First-principles data

Cd2GeSiAs4 (I-4)
functional: DD-r²SCANH
theoretical lowest direct bandgap: 0.937 eV

ScAgTe2 (P3m1)
functional: TASK
theoretical lowest direct bandgap: 1.619 eV

SrCaAsBr (R3m)
functional: WC
theoretical lowest direct bandgap: 1.350 eV

NbFeSb half-Heusler, -3% (001) biaxial strain, out-of-plane dimension fixed
functional: HSE06
theoretical lowest direct bandgap: 2.144 eV

Ag2HgGeS4 (I-42m), -3% biaxial strain in the (001) plane
functional: PBEsol
theoretical lowest direct bandgap: 0.198 eV

MgCdTe2 (P-4m2), +2.4% biaxial strain in the (001) plane
functional: r²SCANh
theoretical lowest direct bandgap: 2.354 eV
total energy per atom referenced to zero strain: 4.503 meV per atom
⟨σ∥⟩ (tension positive): 0.889 GPa

trigonal InGaSSe (#156), (0001) in-plane biaxial strain of +0.75%
functional: HSE06+D3(BJ)
theoretical lowest direct bandgap: 1.255 eV

trigonal CaCd2As2 (#164)
functional: TASK
theoretical lowest direct bandgap: 1.509 eV

monoclinic InGaAl2Sb2As2 (#8), uniaxial strain ε = +2.4% along [010]
functional: M06-2X
theoretical lowest direct bandgap: 3.387 eV

rhombohedral KNbO3 (R3m), +0.5% uniaxial strain along [1-100]
functional: r2SCAN
remark: doubtful: the cells may differ in a second way, such as a distortion that only some of them made, so their differences needn't come from the stated change
theoretical lowest direct bandgap: 3.660 eV

rhombohedral Zn2Ga2O5 (#160), +3% (10-10) biaxial strain, out-of-plane dimension fixed
functional: r²SCAN+D4
theoretical lowest direct bandgap: 1.460 eV

wurtzite AlAs (#186), uniaxial strain ε = +1.2% along [0001]
functional: RS-DDH
theoretical lowest direct bandgap: 2.511 eV
experimental value: unstrained AlAs (zincblende, F-43m): smallest direct gap = 2.95 eV (300 K)